Simulation summary

With WC, we obtain for hexagonal W₃VC₄ (space group P6̄m2, hexagonal) (remark: doubtful: it includes the strain energy of another functional's geometry) a formation energy per atom of -0.2 eV per atom.
With mBEEF, we obtain for orthorhombic NbW₃ (space group Immm, orthorhombic) a formation energy per atom of -0.1 eV per atom.
Calculations on Cd6S2SeTe3 (space group P3m1) with PET-OMat-S (machine-learned potential) yield a formation energy per atom of -0.5 eV per atom.
With RPA@r2SCAN, we obtain for tetragonal CaPdGa₂Si (space group I4mm, tetragonal) (remark: doubtful: it includes the strain energy of another functional's geometry) a formation energy per atom of -0.6 eV per atom.